First-principles data

tetragonal SnAlFe in I4mm, biaxially strained by +1.5% in the (001) plane
functional: DFT (PBEsol)
strain perpendicular to the (001) plane: -1.747 %

tetragonal NbF4 in I4/mmm, biaxially strained by +3% in the (001) plane
functional: r2SCAN+D3(BJ)
strain perpendicular to the (001) plane: -0.354 %

CaC2 in I4/mmm, +4.5% biaxial strain in the (001) plane
functional: DFT (PBEsol)
strain perpendicular to the (001) plane: -0.610 %

stannite SnHgCu2Se4, biaxially strained by +2.4% in the (001) plane
functional: r2SCAN meta-GGA
strain perpendicular to the (001) plane: -3.304 %